GGA-PBEsol run on rutile TiO2 supercell (8 formula units) containing 1 oxygen vacancy and 2 Al substituting for Ti, lowest-energy configuration found, (100) film coherently strained to RuO2, space group P1 (remark: not checked against measurements; functionals give different space groups) finished: calculated energy gap = 2.19 eV
LDA run on perovskite GdScO3, (001) film at 0% biaxial strain, space group P21/m, pseudocubic axes a ≤ b, single domain at 0 K and fixed strain (remark: not checked against measurements; functionals give different space groups) finished: large-signal out-of-plane permittivity over ±1 MV/cm = 23.0, change in out-of-plane polarization from 0 to 1 MV/cm = 1.95 μC cm⁻², energy density ∫E dP on charging to 1 MV/cm along the surface normal = 0.97 J/cm³
r2SCAN+rVV10 run on perovskite-type SrTiO3/CaZrO3 superlattice with (110) interfaces, 1 and 1 cation planes in turn, stress-free, space group Ccc2 (remark: not checked against measurements) finished: VBM O fraction = 0.95, proportion of the conduction band edge derived from titanium states = 0.73, proportion of the conduction band edge derived from zirconium states = 0.19
HSE run on wurtzite AlN with O on 12.5% of the anion sites and compensating vacancies on 4.17% of the cation sites, stress-free, Al46N42O6 cell, single domain (remark: not checked against measurements) finished: 33 component of the piezoelectric stress tensor e = 1.46 C m⁻², 31 component of the piezoelectric stress tensor e = -0.74 C m⁻², 15 component of the piezoelectric stress tensor e = -0.32 C m⁻², clamped-film piezoelectric coefficient e31,f = -1.18 C m⁻²
r2SCAN ΔSCF run on α-GaN, W_i center, charge +4, atom: Ga with 4 N at 1.84 to 2.14 Å, 1 W at 2.42 Å and 3 Ga at 2.59 to 2.70 Å, 2.4 Å from the defect (remark: such values missed their lab check, which had only other elements) finished: Ga 2p binding energy shift with respect to the pristine bulk = 2.00 eV, Ga 2p BE shift due to initial-state effects, relative to the perfect lattice = 2.34 eV, final-state term of the Ga 2p CLS (referenced to the defect-free bulk) = -0.34 eV
r2SCAN ΔSCF on r2SCAN+rVV10 geometries run on amorphous InGaZnO4 with 6.9 OH per nm², Si atom (in Cl5Si2; bonded to 3 Cl and Si) of the adsorbed product of the step O-H* + Si2Cl6 → O-Si(SiCl3)Cl2* + HCl (SiCl3 = trichlorosilyl), coverage 0.86 per nm² (remark: its lab check passed, but had no case like this; one small patch, and a learned potential made the glass; the surface is metastable, as it has a lower form; the product may have lower forms) finished: Si 2p3/2 core-electron binding energy (CEBE) from the adsorbate-free substrate's vacuum level on a scale anchored to one measured line = 107.91 eV
ωB97M-V//ωB97X-D3(BJ) run on Al–Br bond scission on electron attachment to gas-phase AlBr giving Al⁻ and neutral Br (remark: not checked against measurements) finished: minimum energy thermochemically required for the reaction at 0 K = 4.21 eV
GGA-PBEsol run on interfacial C in the coincidence cell of Cu(111) on Ta-terminated trigonal Ta2N(0001), 1 solute per 0.72 nm², 13:9 surface unit cell match, twist angle 13.9°, Ta2N strain -1.2% and -1.2% (remark: not checked against measurements; an idealized interface, with no sites tried inside the Ta2N) finished: E_seg,min (from a bulk Cu interstitial site, negative if bound) = -1.90 eV
HSE run on near-interface oxygen vacancy in a-Al2O3/a-SiO2, a-SiO2 side, 5.9 Å from interface 2, site with 2 Si nearest neighbors (remark: one site in one model; shallow levels aren't counted) finished: equilibrium charge state for EF = E_VBM of a-Al2O3 = 2 e, equilibrium defect charge in the n-type limit, EF = EC of amorphous Al2O3 = 0.00 e
ωB97M-V without VV10//ωB97X-D3(BJ) run on gaseous TaCl2Br3, name: tribromodichlorotantalum finished: electric dipole moment = 0.18 D
HSE run on wz-Al0.67Sc0.33N with a cation-site Gd concentration of 12.5%, zero pressure, one Al26Sc16Gd6N48 SQS (remark: this method missed its lab check; 4f levels left out) finished: calculated energy gap (counting any defect levels) = 4.16 eV
LAK on r2SCAN geometries run on amorphous In-Zn oxide (In:Zn = 2:1), In atom (with a share of the trapped electrons; neighbours O at 2.09, 2.20 and 2.33 Å; nearest metal In at 3.11 Å; 2.05 Å from the defect) at an O vacancy holding one H (charge -1; as H on metal; the missing O was bonded to 3 In; nearest metals In at 2.0 Å, In at 2.0 Å, In at 2.2 Å, In at 3.3 Å and In at 3.8 Å) (remark: such values missed their lab check, which had only other elements; a learned potential made the glass; the structure isn't a minimum in HSE06; it may ionize in a larger cell; metals trap two of the electrons, and in HSE06 such forms are almost never as stable as charge +1; includes a lasting rearrangement of the glass) finished: ¹¹⁵In quadrupolar coupling constant C_Q = -360 MHz, quadrupole asymmetry parameter η = 0.39
r2SCAN on r2SCAN+rVV10 geometries run on Pca2_1 ZrO2 (010) slab in vacuum (6 cation layers), bulk P along [001], H2O surface density of 1 per 27 Å² on each of the two faces (remark: not checked against measurements; sensitive to the arrangement of H) finished: absolute vacuum-level difference between the two surfaces = 0.00 eV
HSE run on low quartz (SiO2), Al_Si center, charge +1, spin 1, about C2 symmetry, nucleus: Si with 4 O at 1.60 to 1.63 Å, 3.87 Å from the atom with the most spin, mean of 2 alike (remark: HSE06, which gave the structure, may spread the hole too far; the isotropic part lacks core polarization) finished: ²⁹Si principal hyperfine coupling constant (smallest in magnitude) = 1.58 MHz, intermediate-magnitude principal value of the ²⁹Si hyperfine tensor = 2.31 MHz, ²⁹Si principal hyperfine coupling constant of largest magnitude = 2.35 MHz
rev-vdW-DF2//r2SCAN+rVV10 run on bare TiN(100), reaction [C4H7O]* + Mo(NtBu)2(NMe2)2 → NMe2* + [C4H7O]Mo(NtBu)2(NMe2)* (Mo(NtBu)2(NMe2)2 = bis(tert-butylimido)bis(dimethylamido)molybdenum) at a full inhibitor layer of butanal (bound by butanal → C4H7O* + ½ H2; 5.6 per nm²), less one molecule per cell,, 1.78 nm² cell (remark: not checked against measurements; an unconfirmed saddle) finished: ETS − E(separated reactants) = 1.87 eV, barrier height measured from the adsorbed state = 2.53 eV
B3LYP-D4/C-PCM run on the first transition state in the aqueous cleavage of the Si-H bond of SiHF2-H by water, 3 further explicit waters, in pure water, associative path; at this point: Si-O forms and H transfer finished: silicon–hydrogen separation along the bond to the leaving group = 1.494 angstrom, modulus of the imaginary frequency ωi = 128 1/cm, forming Si–O bond distance = 1.910 angstrom, angle between the forming bond and the leaving-group bond = 155 degrees
rev-vdW-DF2//r2SCAN+rVV10 run on fluorinated rutile SnO2(110) slab with 9.3 surface F per nm², reaction Sn* + 4 F* + 4 Al(CH3)3(g) → Sn vacancy + Sn(CH3)4(g) + 4 AlF(CH3)2(g) at a top Sn atom (originally bonded to 5 O and 1 F), simulation cell with a 1.29 nm² cross-section parallel to the surface (remark: r2SCAN+rVV10 missed its lab check on which materials etch; sensitive to the slab's thickness; the last uptake includes an O atom's return to its site) finished: overall reaction energy per atom removed = -0.69 eV
ωB97M-V//ωB97X-D3(BJ) run on gaseous BHF2, name: difluoroborane finished: F 2p weight in the hole orbital created by vertical ionization = 49 %, H 1s weight in the hole orbital created by vertical ionization = 35 %, B 2s weight in the hole orbital created by vertical ionization = 7 %, B 2p weight in the hole orbital created by vertical ionization = 6 %, RMS radius of the orbital vacated by vertical ionization = 1.4 angstrom
r2SCAN+rVV10 run on dimerized Ge(100)-(2×1) slab with one Ge–OH and one Ge–H bond per dimer (all Ge–OH on the same side of the row), band of the Ge-H stretch of GeH bonded to three Ge (4 modes per cell), cell covering 1.3 square nanometres finished: harmonic wavenumber of the lowest mode in the band = 2065 1/cm, highest harmonic frequency in the band = 2072 1/cm
r2SCAN+rVV10 run on Cu(111) (clean surface), (cyclopentadienyl)tris(dimethylamido)hafnium adsorbed on a full inhibitor layer of benzotriazole (bound by benzotriazole → C6H4N3* + ½ H2; 4.7 per nm²), less one molecule per cell,, cell footprint 1.48 nm² finished: minimum C(molecule)–H(inhibitor) distance = 2.47 angstrom, height of the precursor Hf atom above the topmost heavy atom of the undisturbed layer = 2.6 angstrom, Bader charge of the adsorbate = -0.01 e
r2SCAN+rVV10 run on wurtzite Al0.750Sc0.250N, 180° domain wall, (21-30) wall plane, array of kinks spaced 2.5 cells apart on an IDB*, wall moves as the kinks move, one random distribution of the atoms over 216 sites finished: Al mean bond length (domain interior) = 1.906 angstrom, Sc mean bond length (domain interior) = 2.063 angstrom, average length of the bonds formed by Al at the domain boundary = 1.903 angstrom, average length of the bonds formed by Sc at the domain boundary = 2.057 angstrom
r2SCAN+rVV10//rev-vdW-DF2 run on the reaction CH3C(CH2)CH3* → CH3C(CH)CH3* + H* on Ru(10-11) (remark: the same calculation in rev-vdW-DF2 missed its lab check) finished: activation energy (Ea) relative to the adsorbed reactant state = 0.32 eV, transition-state energy relative to the gas-phase reactant = -1.57 eV
optB88-vdW//rev-vdW-DF2 run on reaction Ru(tmm)(CO)3* → Ru(CH2C(CH)CH2)(CO)3* + H* on Al-terminated RuAl(100), tmm: trimethylenemethane (remark: the same calculation in rev-vdW-DF2 missed its lab check) finished: activation energy (Ea) relative to the adsorbed reactant state = 1.34 eV, transition-state energy relative to the gas-phase reactant = -0.37 eV
r2SCAN+rVV10 run on isolated MgO(210) slab of 16 cation planes built from the B1 (Fm-3m) phase, 2 adsorbed H2O per face in a 2×1 cell (39 Å²) (remark: not checked against measurements) finished: cation layer 1–2 spacing (surface layer = 1, avg. of both sides) = 0.713 angstrom, cation layer 2–3 spacing (surface layer = 1, avg. of both sides) = 1.076 angstrom, cation layer 3–4 spacing (surface layer = 1, avg. of both sides) = 0.920 angstrom, cation layer 4–5 spacing (surface layer = 1, avg. of both sides) = 0.925 angstrom, cation layer 5–6 spacing (surface layer = 1, avg. of both sides) = 0.938 angstrom, cation layer 6–7 spacing (surface layer = 1, avg. of both sides) = 0.943 angstrom